Calculated properties

One impact of a neutral 75 eV Ar atom on fluorinated monoclinic HfO₂(-111) at a coverage of 18.3 F nm⁻² (incident along the normal, aimed at a point 0.1 Å from the middle of the widest gap between the top atoms, on a line that passes 1.73 Å from F 1.0 Å above the top and 1.85 Å from F 0.3 Å above the top, slab at 0 K, depths below the host's highest atom, negative above it) was studied in r²SCAN molecular dynamics (remark: one trajectory, not a mean), where its distance from the projectile to its nearest atom (at 0.7 fs) equals 3.41 Å, its distance from the projectile to its nearest atom (at 4.1 fs) equals 2.87 Å, its distance from the projectile to its nearest atom (at 7.5 fs) equals 2.39 Å, its distance from the projectile to its nearest atom (at 11 fs) equals 2.02 Å, its distance from the projectile to its nearest atom (at 14.5 fs) equals 1.82 Å and its distance from the projectile to its nearest atom (at 19.5 fs) equals 1.31 Å.
One impact of a neutral 25 eV Xe atom on bare Cu(111) slab (projectile launched perpendicular to the surface, aimed to miss one top-layer copper atom by 0.71 Å and another by 1.90 Å, 0 K target, depths taken from the highest host atom, negative above it) was studied in r²SCAN molecular dynamics (remark: one trajectory, not a mean), where its distance from the projectile to its nearest atom (at 60 fs) equals 1.96 Å, its distance from the projectile to its nearest atom (at 100.9 fs) equals 2.46 Å, its distance from the projectile to its nearest atom (at 230.2 fs) equals 2.89 Å, its distance from the projectile to its nearest atom (at 334.4 fs) equals 2.78 Å, its distance from the projectile to its nearest atom (at 391.3 fs) equals 3.12 Å and its distance from the projectile to its nearest atom (at 478.9 fs) equals 4.45 Å.
One impact of a neutral 15 eV Ar atom on TiN(100) surface without adsorbates (normally incident on a substrate at 0 K, aimed 0.1 Å off the center of the widest hollow among the outermost atoms, along a line 1.40 and 1.58 Å from two top-layer nitrogen atoms, depths from the outermost substrate atom, negative on the vacuum side) was studied in r²SCAN molecular dynamics (remark: one trajectory, not a mean), where its distance from the projectile to its nearest atom (at 66.1 fs) equals 2.48 Å, its distance from the projectile to its nearest atom (at 85.8 fs) equals 2.57 Å, its distance from the projectile to its nearest atom (at 102.6 fs) equals 3.18 Å, its distance from the projectile to its nearest atom (at 116.6 fs) equals 3.54 Å, its distance from the projectile to its nearest atom (at 130.7 fs) equals 3.88 Å and its distance from the projectile to its nearest atom (at 144.7 fs) equals 4.21 Å.
One impact of a neutral 5 eV O atom on reconstructed clean β-Si₃N₄(0001) (normal impact, 0.1 Å off the highest Si site, straight-line path 0.10 Å from an Si 0.6 Å beneath the top and 1.66 Å from an N at the top, slab temperature 0 K, depth zero at the host's top atom, positive beneath and negative above it) was studied in r²SCAN molecular dynamics (remark: one trajectory, not a mean), where its distance from the projectile to its nearest atom (at 54.3 fs) equals 1.65 Å, its distance from the projectile to its nearest atom (at 71.3 fs) equals 1.49 Å, its distance from the projectile to its nearest atom (at 102.8 fs) equals 1.54 Å, its distance from the projectile to its nearest atom (at 124.3 fs) equals 1.63 Å, its distance from the projectile to its nearest atom (at 186.3 fs) equals 1.54 Å and its distance from the projectile to its nearest atom (at 228.4 fs) equals 1.38 Å.
Within r²SCAN molecular dynamics, one impact of a neutral 50 eV Ar atom on initially bare Si(100), with buckled dimers (p(2×2)), after adding 10.2 Cl per nm² (incident along the normal, aimed at a point 0.1 Å from the highest atom, which is Cl, on a line that passes 0.10 Å from Cl 1.0 Å above the top and 1.68 Å from Si at the top, slab at 0 K, depths below the host's highest atom, negative above it) (remark: one trajectory, not a mean) is found to have a distance from the projectile to its nearest atom (at 0.8 fs) of 3.67 Å, a distance from the projectile to its nearest atom (at 5 fs) of 3.02 Å, a distance from the projectile to its nearest atom (at 9.2 fs) of 2.38 Å, a distance from the projectile to its nearest atom (at 13.6 fs) of 1.76 Å, a distance from the projectile to its nearest atom (at 18.9 fs) of 1.38 Å and a distance from the projectile to its nearest atom (at 20.3 fs) of 1.42 Å.
One impact of a neutral 25 eV Ar atom on SiO₂ α-quartz (0001) with 9.7 geminal Si–OH per nm², following replacement of 6.3 OH per nm² with Cl (normally incident, aimed 1.52 Å from Cl at height 0.7 Å and 1.33 Å from O at depth 2.2 Å, substrate temperature 0 K, depths relative to the highest substrate atom, negative above it) was studied in r²SCAN molecular dynamics (remark: one trajectory, not a mean), where its distance from the projectile to its nearest atom (at 39.4 fs) equals 2.15 Å, its distance from the projectile to its nearest atom (at 46.9 fs) equals 2.27 Å, its distance from the projectile to its nearest atom (at 57.4 fs) equals 1.80 Å, its distance from the projectile to its nearest atom (at 99.4 fs) equals 2.63 Å, its distance from the projectile to its nearest atom (at 259.9 fs) equals 2.47 Å and its distance from the projectile to its nearest atom (at 393.4 fs) equals 2.92 Å.
One impact of a neutral 25 eV Ar atom on free sheet of graphene (incident along the normal, aimed at a point 0.1 Å from the middle of the widest gap between the top atoms, on a line that passes 1.32 Å from C at the top and 1.36 Å from C at the top, slab at 0 K, depths below the host's highest atom, negative above it) was studied in r²SCAN molecular dynamics (remark: one trajectory, not a mean), where its distance from the projectile to its nearest atom (at 1.2 fs) equals 3.43 Å, its distance from the projectile to its nearest atom (at 7.1 fs) equals 2.85 Å, its distance from the projectile to its nearest atom (at 13.2 fs) equals 2.31 Å, its distance from the projectile to its nearest atom (at 20.4 fs) equals 1.94 Å, its distance from the projectile to its nearest atom (at 22.3 fs) equals 1.92 Å and its distance from the projectile to its nearest atom (at 48 fs) equals 2.95 Å.
Within r²SCAN molecular dynamics, one impact of a neutral 25 eV Kr atom on WSe₂ (monolayer) (at normal incidence, aiming point 0.1 Å from the highest-lying W atom, impact line 1.84 Å from a top Se and 1.87 Å from another top Se, slab temperature 0 K, depths taken below the host's highest atom, negative above it) (remark: one trajectory, not a mean) is found to have a distance from the projectile to its nearest atom (at 78.8 fs) of 2.44 Å, a distance from the projectile to its nearest atom (at 114.7 fs) of 3.15 Å, a distance from the projectile to its nearest atom (at 141.5 fs) of 3.13 Å, a distance from the projectile to its nearest atom (at 164.7 fs) of 3.33 Å and a distance from the projectile to its nearest atom (at 186.3 fs) of 3.87 Å.